Computed values

compound; system; functional; remark; core-level In 3d binding-energy shift (relative to its element's mean in the defect-free film) [eV]
amorphous InGaZnO4 of low density (5.53 g/cm³); "In atom (with a share of the trapped electrons; neighbours O at 2.06, 2.15 and 2.49 Å; nearest metal Zn at 2.56 Å; 1.89 Å from the defect) at an O vacancy holding one H (charge -1; as H on metal; the missing O was bonded to 1 In and 2 Zn; nearest metals Zn at 1.2 Å, In at 1.9 Å, Zn at 2.1 Å, Ga at 3.1 Å and Zn at 3.7 Å)"; r2SCAN ΔSCF; "not checked against measurements; a learned potential made the glass; metals trap two of the electrons, and in HSE06 such forms are almost never as stable as charge +1; includes a lasting rearrangement of the glass; without the cell's charged background, about 0.2 eV higher per unit of positive charge"; -0.38